Calculated properties

rVV10 gives a sheet of NiCO5 (space group P1) (2 layers) (remark: doubtful: the run may have ended in a false, metastable or unconverged electronic or spin state) a magnetic moment per atom of 0.29 μB per atom.

HSE gives a slab cut parallel to the (111) plane of IrRh3 (roughly 11 Å in thickness, outermost Ir sites occupied by Co) a magnetic moment per atom of 0.45 μB per atom.

r²SCAN gives Ba2RhNi (space group R3m) a magnetic moment per atom of 0.16 μB per atom.

GGA-PBEsol gives zircon-type ytterbium orthovanadate(100) (film 10.5 angstroms in thickness) (remark: 4f moments left out) a magnetic moment per atom of 0.00 μB per atom.

HSE gives Ni5Ge(100) (space group C2/m) (film 11.0 angstroms in thickness) (remark: doubtful: the run may have ended in a false, metastable or unconverged electronic or spin state) a magnetic moment per atom of 0.52 μB per atom.

GGA-PBEsol gives Pt4Ni (space group I4/m) a magnetic moment per atom of 0.22 μB per atom.

BEEF-vdW predicts that Fe3Co2Ni7 (space group C2) has a magnetic moment per atom of 1.30 μB per atom.

r2SCAN+rVV10 gives the (101) surface of MoFe4 (space group I4/m) (7.9 Å film) (remark: doubtful) a magnetic moment per atom of 1.92 μB per atom.

GGA-PBEsol gives Ti2Co3Al (space group Cmmm) a magnetic moment per atom of 0.29 μB per atom.

WC predicts that Fe3W (space group Pm-3m) has a magnetic moment per atom of 0.43 μB per atom.

HSE gives AlB2-type chromium diboride(10-11) (film 5.8 angstroms in thickness) a magnetic moment per atom of 0.45 μB per atom.

HSE predicts that MnFe2Co8Ni(010) (space group Cmm2) (film 5.2 angstroms in thickness) has a magnetic moment per atom of 2.21 μB per atom.